compound, system, method, remark, oxygen K-edge photoabsorption cross section at peak 1 of 3 [Mb], O K-edge absorption cross section at the 2nd of 3 peaks [Mb], O K-edge NEXAFS cross section at the 3rd of 3 maxima [Mb]
a-InGaZnO4 (cooling rate 270 K/ps), "O atom (neighbours Zn at 2.06 Å (which has 5 O), In at 2.10 Å (6 O), Zn at 2.12 Å (5 O), In at 2.21 Å (6 O)), pristine structure from quench run 6, 1 eV line broadening, absolute energy scale set by the measured peak of ZnO", r²SCAN with a full core hole, not checked against measurements; a learned potential made the glass, 0.92, 0.90, 0.40